At the HSE06+D3(BJ) level, a neutral Zr vacancy (site 2 of 2) in Hf3Zr2SSe9 (P3m1) (45-atom cell) (remark: doubtful: the moment doesn't fit the electron count, so bands are partly filled on this k-mesh) shows a calculated gap between filled and empty levels of 0.000 eV, a net spin moment of the cell of 2.999 μB and a largest spin moment on one atom of 0.336 μB.
At the GGA-PBEsol level, a neutral Ni interstitial in LaNiBi (F-43m) (24-atom cell) shows a calculated gap between filled and empty levels of 0.000 eV.
According to DFT-LDA, the neutral Ge self-interstitial (Ge_i) in Ge11C (C2, monoclinic) (24-atom simulation cell) has a calculated gap between filled and empty levels of 0.000 eV.
At the HSE06 hybrid DFT level, Tl3FeCl5 (Fmmm, orthorhombic) shows a calculated gap between filled and empty levels of 3.160 eV and a largest spin moment on one atom of 3.581 μB.
At the GGA-PBEsol level, a neutral vacant Pb site (VPb) (site 1 of 3) in Pb5Sn3Te8 (Cmmm, orthorhombic) (32-atom simulation cell) shows a calculated gap between filled and empty levels of 0.000 eV.
At the r²SCAN+rVV10 level, a Sb dopant on an As site (SbAs) (site 3 of 4) in ordered In0.5Ga2.5NAs2 (Pm, monoclinic) (sublattice concentration 1/8) shows a calculated gap between filled and empty levels of 0.000 eV.
At the optPBE-vdW level, AsTe2 (C2/m, monoclinic) shows a calculated gap between filled and empty levels of 0.000 eV.
According to r²SCAN+rVV10, Ga3N2As (P63mc) has a calculated gap between filled and empty levels of 0.000 eV.